DFT results

compound	case	functional	remark	result
the gas-phase protolysis Ni(acac)2 + HCOOH → Ni(HCOO)(acac) + Hacac	Hacac: acetylacetone (enol), acac: acetylacetonate	r2SCAN-D4//ωB97X-D3(BJ)	the same calculation in ωB97M-V missed its lab check on transition metals' reaction enthalpies; a ground state's spin is unsure	heat of reaction ΔH at 298 K 31.9 kJ/mol
gas-phase reaction Mo(MeCp)(CO)2(NO) + Si(NH2)4 → Mo(NHSi(NH2)3)(CO)2(NO) + MeCpH	second reactant: a molecular model of an amino group; surface modeled: silicon nitride; MeCpH: 1-methylcyclopentadiene	PBE0-D3(BJ)//ωB97X-D3(BJ)	not checked against measurements; the new group bends back onto the metal, which a surface may not allow	heat of reaction ΔH at 298 K 97.7 kJ/mol
Sc(N(CH$_{3}$)$_{2}$)3 + Al(CH$_{3}$)$_{3}$ → Sc(N(CH$_{3}$)$_{2}$)2(CH$_{3}$) + Al(N(CH$_{3}$)$_{2}$)(CH$_{3}$)$_{2}$ (gas phase)	-	PW6B95-D3(BJ)//ωB97X-D3(BJ)	not checked against measurements	heat of reaction ΔH at 298 K 15.8 kJ/mol
gas-phase formation of CuH and GeH$_{3}$Cl from CuCl and GeH$_{4}$ via ligand exchange	-	r2SCAN-D4//ωB97X-D3(BJ)	not checked against measurements	heat of reaction ΔH at 298 K 46.2 kJ/mol
Ti(CH$_{3}$)Cl$_{3}$ + SiH$_{3}$ → Ti(CH$_{3}$)Cl$_{2}$ + SiH$_{3}$Cl (abstraction, gas phase)	-	PW6B95-D3(BJ)//ωB97X-D3(BJ)	the same calculation in ωB97M-V missed its lab check on transition metals' reaction enthalpies	heat of reaction ΔH at 298 K -54.8 kJ/mol
gas-phase oxidative addition Cu(hfac) + HCl → CuH(hfac)Cl	hfac: hexafluoroacetylacetonate	PBE0-D3(BJ)//ωB97X-D3(BJ)	the same calculation in ωB97M-V missed its lab check on transition metals' reaction enthalpies; a species has a lower, rearranged form; a species is a high-lying triplet, not what would really form	heat of reaction ΔH at 298 K 135.5 kJ/mol
gas-phase abstraction Rh(EtCp)(cod) + H → Rh(cyclo[C(CHCH3)CHCHCHCH])(cod) + H2	cod: 1,5-cyclooctadiene	PW6B95-D3(BJ)//ωB97X-D3(BJ)	the same calculation in ωB97M-V missed its lab check on transition metals' reaction enthalpies	heat of reaction ΔH at 298 K -70.2 kJ/mol
the gas-phase oxidative addition CuI + H2O → CuH(OH)I	-	ωB97M-V//ωB97X-D3(BJ)	this method missed its lab check on transition metals' reaction enthalpies; a species has a lower, rearranged form; a species is a high-lying triplet, not what would really form	heat of reaction ΔH at 298 K 254.1 kJ/mol; ΔG$_{rxn}$ (100 °C, 1 bar) 291.4 kJ/mol; ΔG$_{rxn}$ (200 °C, 1 bar) 301.4 kJ/mol; ΔG$_{rxn}$ (300 °C, 1 bar) 311.1 kJ/mol; ΔG$_{rxn}$ (400 °C, 1 bar) 320.6 kJ/mol
the gas-phase abstraction Ti(N(CH3)2)2Cl2 + Cl → Ti(CH3NCH2)(N(CH3)2)Cl2 + HCl	-	ωB97M-V//ωB97X-D3(BJ)	this method missed its lab check on transition metals' reaction enthalpies	heat of reaction ΔH at 298 K -125.2 kJ/mol; ΔG$_{rxn}$ (100 °C, 1 bar) -136.2 kJ/mol; ΔG$_{rxn}$ (200 °C, 1 bar) -138.7 kJ/mol; ΔG$_{rxn}$ (300 °C, 1 bar) -141.0 kJ/mol; ΔG$_{rxn}$ (400 °C, 1 bar) -143.3 kJ/mol
the gas-phase insertion SiH2Cl2 + GeH2 → GeH2ClSiH2Cl	-	PBE0-D3(BJ)//ωB97X-D3(BJ)	-	heat of reaction ΔH at 298 K -161.2 kJ/mol
the gas-phase protolysis RuCl3F + HF → RuCl2F2 + HCl	-	PBE0-D3(BJ)//ωB97X-D3(BJ)	the same calculation in ωB97M-V missed its lab check on transition metals' reaction enthalpies; a ground state's spin is unsure	heat of reaction ΔH at 298 K 37.9 kJ/mol
gas-phase formation of TaClF$_{4}$ and SiF(CH$_{3}$)$_{3}$ from TaF$_{5}$ and SiCl(CH$_{3}$)$_{3}$ via ligand exchange	-	PBE0-D3(BJ)//ωB97X-D3(BJ)	not checked against measurements	heat of reaction ΔH at 298 K -6.8 kJ/mol
the gas-phase ligand exchange MoCp(CO)2(NO) + Al(CH3)3 → Mo(CH3)(CO)2(NO) + Al(CH3)2Cp	-	ωB97M-V//ωB97X-D3(BJ)	not checked against measurements	heat of reaction ΔH at 298 K 235.9 kJ/mol; ΔG$_{rxn}$ (100 °C, 1 bar) 224.6 kJ/mol; ΔG$_{rxn}$ (200 °C, 1 bar) 221.4 kJ/mol; ΔG$_{rxn}$ (300 °C, 1 bar) 218.0 kJ/mol; ΔG$_{rxn}$ (400 °C, 1 bar) 214.6 kJ/mol
gas-phase conversion of Mo(NH$_{2}$)$_{3}$Cl$_{2}$ to Mo(NH$_{2}$)$_{4}$Cl via protonolysis by NH$_{3}$ with release of HCl	-	r2SCAN-D4//ωB97X-D3(BJ)	the same calculation in ωB97M-V missed its lab check on transition metals' reaction enthalpies	heat of reaction ΔH at 298 K 78.8 kJ/mol
gas-phase ligand exchange Sn(N(CH3)2)4 + AlCl3 → Sn(N(CH3)2)3Cl + Al(N(CH3)2)Cl2	-	PBE0-D3(BJ)//ωB97X-D3(BJ)	not checked against measurements	heat of reaction ΔH at 298 K -50.0 kJ/mol
gas-phase protolysis TiCpCl3 + HCOOH → Ti(HCOO)Cl3 + CpH	-	PW6B95-D3(BJ)//ωB97X-D3(BJ)	the same calculation in ωB97M-V missed its lab check on transition metals' reaction enthalpies	heat of reaction ΔH at 298 K 60.6 kJ/mol